First-principles data

interstitial-type H defect near the boundary of non-crystalline Al2O3 on non-crystalline In3GaZn2O8, 3.3 Å into the amorphous In3GaZn2O8 from interface 2, bonded to 1 O at charge +1, bonded to 1 In + 1 Zn at charge -1 by DFT-r2SCAN (remark: one site in one model; shallow levels aren't counted) -> equilibrium charge state over the entire bandgap of amorphous In3GaZn2O8 1 e
an O vacancy with added H near the interface of amorphous HfO2 on amorphous In3GaZn2O8, 0.5 Å into the amorphous In3GaZn2O8 from interface 2 by DFT-HSE06 (remark: one site in one model; shallow levels aren't counted; the passivant doesn't stay bonded at the defect; includes a wider rearrangement of the stack) -> equilibrium charge state over the entire bandgap of amorphous In3GaZn2O8 3 e